Crystal  Space group  System  Theory  Remark  Result
monoclinic Al3Ti6C2N  Cm  -2.4% biaxial strain in the (010) plane  MACE-MPA-0 (machine-learned potential)  -  energy difference ΔE with respect to the unstrained lattice 15.13 meV per atom; mean biaxial stress (tension positive) -7.638 GPa
orthorhombic CsPbBr3  Pnma  -0.8% uniaxial strain along [001]  DFT-LDA  -  energy difference ΔE with respect to the unstrained lattice 0.179 meV per atom; σ_uniaxial (tensile > 0) -0.212 GPa
hexagonal CoCN2  P6_3/mmc  -3% biaxial strain in the (0001) plane  PET-OMAD-S (machine-learned potential)  -  energy difference ΔE with respect to the unstrained lattice 9.913 meV per atom; mean biaxial stress (tension positive) -6.398 GPa
tetragonal ZnMgO2  P-4m2  -3% biaxial strain in the (001) plane  DFT-LDA  -  energy difference ΔE with respect to the unstrained lattice 6.518 meV per atom; mean biaxial stress (tension positive) -3.210 GPa
tetragonal Ga2AgLiTe4  I-4  +3.6% uniaxial strain along [110], other dimensions held  GGA-PBEsol  -  energy difference ΔE with respect to the unstrained lattice 6.878 meV per atom; σ_uniaxial (tensile > 0) 2.020 GPa
wurtzite MgTe  P63mc  -1% uniaxial strain along [11-20]  LAK  -  energy difference ΔE with respect to the unstrained lattice 0.451 meV per atom; σ_uniaxial (tensile > 0) -0.415 GPa
trigonal Al2TiSr3O9  P-3m1  -1% biaxial strain in the (0001) plane  MACE-MPA-0 (machine-learned potential)  -  energy difference ΔE with respect to the unstrained lattice 2.021 meV per atom; mean biaxial stress (tension positive) -2.783 GPa
MgIn2SnO6  R3  +1% uniaxial strain along [1-100]  r2SCAN meta-GGA  -  energy difference ΔE with respect to the unstrained lattice 0.789 meV per atom; σ_uniaxial (tensile > 0) 2.111 GPa
rhombohedral CaB2HfO6  R-3c  -3.6% biaxial strain in the (0001) plane, other dimensions held  SevenNet-0 (machine-learned potential)  -  energy difference ΔE with respect to the unstrained lattice 29.49 meV per atom; mean biaxial stress (tension positive) -12.23 GPa
monoclinic HfS3  P2_1/m  -4.5% uniaxial strain along [010]  MACE-MPA-0+D3(BJ) (machine-learned potential)  doubtful  energy difference ΔE with respect to the unstrained lattice 17.95 meV per atom; σ_uniaxial (tensile > 0) -6.905 GPa
monoclinic In2SbGaAlAs5  Cm  +4.5% uniaxial strain along [001], other dimensions held  BEEF-vdW  -  energy difference ΔE with respect to the unstrained lattice 12.47 meV per atom; σ_uniaxial (tensile > 0) 3.113 GPa
monoclinic V2CaO6  C2/m  -1% uniaxial strain along [001]  rev-vdW-DF2  -  energy difference ΔE with respect to the unstrained lattice 0.282 meV per atom; σ_uniaxial (tensile > 0) -0.716 GPa
NaCuC2  P4/mmm  -1% biaxial strain in the (110) plane  vdW-DF-cx  -  energy difference ΔE with respect to the unstrained lattice 2.818 meV per atom; mean biaxial stress (tension positive) -2.594 GPa
monoclinic AgNCO  P2_1/m  +1% biaxial strain in the (001) plane  DFT-LDA  -  energy difference ΔE with respect to the unstrained lattice 0.244 meV per atom; mean biaxial stress (tension positive) 0.297 GPa
trigonal AlB2N3  P3m1  +2% biaxial strain in the (11-20) plane, other dimensions held  DFT-LDA  -  energy difference ΔE with respect to the unstrained lattice 13.77 meV per atom; mean biaxial stress (tension positive) 14.57 GPa
tetragonal VK3O4  I-42m  +2% biaxial strain in the (001) plane  GGA-PBEsol  -  energy difference ΔE with respect to the unstrained lattice 1.497 meV per atom; mean biaxial stress (tension positive) 0.570 GPa